Simulation summary

When Li2TaNbO6 (space group R3, #146) (superlattice with 1/1 periodicity) is calculated with SevenNet-0 (machine-learned potential), the cell volume per atom is 11.0 Å3/atom.
We ran DFT (PBE) on K2La2BiSb (space group Pmm2, #25) (superlattice with 2/2 periodicity) and found that its electronic DOS in a window of about ±0.4 eV centered on the Fermi energy is 0.627 states/eV per atom.
When MoRu2Co (space group P-6m2) is calculated with MACE-MPA-0 (machine-learned potential), the C44 is 93.14 GPa.
When a nanosheet of SnSSe (bilayer, 180° twist, Se on top of S) is calculated with PBE+D3(BJ) (remark: doubtful), the ionization energy is 6.31 eV.
We ran DFT (PBEsol) on CoNiCu (space group P3m1, #156) and found that its electronic DOS in a window of about ±0.4 eV centered on the Fermi energy is 1.070 states/eV per atom, its spin polarisation of the electronic states near the Fermi level is -62.03 % and its highest spin magnetic moment among all atomic sites is 1.570 μB.
We ran r²SCAN+rVV10 on a sheet of InSe (two layers, parallel, Se over Se) and found that its ionization energy is 6.05 eV.
When Zr2NiPtGe2 (space group P-4m2, #115) (superlattice with 1/1 periodicity) is calculated with DFT (PBE), the m_e* is 0.75 m_e.
When Sn2Ge2S3Se4Te (space group P3m1, #156) (superlattice with 2/2 periodicity) is calculated with r²SCAN+D3(BJ), the formation energy is -0.26 eV atom⁻¹.
When PtPdSi (space group I-4m2, #119) is calculated with WC, the electronic DOS in a window of about ±0.4 eV centered on the Fermi energy is 0.415 states/eV per atom.
When a nanosheet of HfSTe (bilayer, one layer rotated by 180°, Te directly above Te) is calculated with rSCAN, the electronic DOS in a window of about ±0.2 eV centered on the Fermi energy is 0.155 states/eV per atom.
We ran MACE-MPA-0 (machine-learned potential) on ScHgInC2 (space group P-4m2, #115) and found that its cell volume per atom is 17.8 Å3/atom.
When PdFePtNi (space group Pmmm, #47) is calculated with DFT (PBE), the formation energy is -0.14 eV atom⁻¹.
When Nb4AlGaC2 (space group P-6m2, #187) (superlattice with 1/1 periodicity) is calculated with DFT (PBE), the calculated bandgap energy is 0.00 eV.
We ran PBE+D3(BJ) on a nanosheet of zirconium(IV) telluride (bilayer, 0° twist, Te atop Zr) and found that its lattice constant a is 3.881 angstrom, its mean nearest-neighbour distance is 2.894 angstrom, its vertical height h between the lowest and highest atoms is 10.56 angstrom and its centre-to-centre interlayer spacing is 6.888 angstrom.
When SnGeSi4 (space group Pmma, #51) (superlattice with 2/2 periodicity) is calculated with PET-OMat-S (machine-learned potential), the elastic-constant Debye temperature T_D is 409.7 K.
When HgZnS2 (space group P3m1) is calculated with PET-MAD-S 1.6+D3(BJ) (machine-learned potential), the cell volume per atom is 22.3 Å3/atom.
We ran PBE+D3(BJ) on a nanosheet of zirconium(I) chloride (bilayer, 180° twist, Cl on top of Zr) and found that its WF is 3.84 eV.
We ran HSE06@PBE on a nanosheet of In2SeS (bilayer, 180° twist, S on top of In) (remark: doubtful) and found that its ionization energy is 6.10 eV.
We ran PBE+D3(BJ) on a nanosheet of hafnium(IV) selenide (180°-twisted bilayer with Se in the hollow position) and found that its ionization energy is 6.05 eV.
We ran PET-MAD-S 1.6+D3(BJ) (machine-learned potential) on a nanosheet of HfSSe (bilayer, 0° twist, S atop Se) and found that its interlayer binding energy E_b of the two sheets is 0.230 J/m2.
We ran PBEsol0 on PbTiN2 (space group Ima2, #46) and found that its calculated bandgap energy is 3.26 eV.
When a nanosheet of GeSb2STe3 is calculated with rev-vdW-DF2 (remark: doubtful), the ionization energy is 4.68 eV.
We ran r2SCAN meta-GGA on MnPtTe2 (space group Pmma, #51) and found that its net magnetization is 0.91 μB per atom.
When a sheet of CoO2 (two layers, parallel, O over O) is calculated with rev-vdW-DF2, the net magnetization is 0.29 μB per atom.
When Si6GeCSn4 (space group P-4m2) (1 + 1 superlattice) is calculated with DFT (PBE), the electronic DOS in a window of about ±0.4 eV centered on the Fermi energy is 0.212 states/eV per atom.
We ran rSCAN on TaMoN2 (space group P-6m2, #187) and found that its electronic DOS in a window of about ±0.4 eV centered on the Fermi energy is 0.427 states/eV per atom.
When Pb4C2SnGe (space group P3m1, #156) (superlattice with 1/1 periodicity) is calculated with DFT (PBE), the cell volume per atom is 26.1 Å3/atom.
When PtNiGe2 (space group Pmn2_1, #31) is calculated with r²SCAN+rVV10, the electronic DOS in a window of about ±0.4 eV centered on the Fermi energy is 0.318 states/eV per atom.
We ran MACE-MPA-0 (machine-learned potential) on FeNiB2 (space group Pmn2_1, #31) and found that its cell volume per atom is 7.9 Å3/atom.
When a nanosheet of VPO3 (bilayer, one layer rotated by 180°, O directly above O) is calculated with r²SCAN+rVV10 (remark: doubtful: the cells may be in different spin or electronic states, so their differences needn't come from the stated change), the net magnetization is 0.60 μB per atom.
We ran DFT (PBE) on CoPtNi4Cu2 (space group P3m1, #156) (superlattice with 1/1 periodicity) (remark: doubtful: it includes the strain energy of another functional's geometry) and found that its formation energy is 0.08 eV atom⁻¹.
When MgHgO2 (space group P3m1, #156) is calculated with DFT (PBE), the calculated bandgap energy is 0.00 eV.